crystal	space group	functional	enthalpy of formation [eV atom⁻¹]
Nb5Sn2V	P-4m2	r²SCAN	-0.20
La4IrSn	C2/c	r²SCAN	-0.65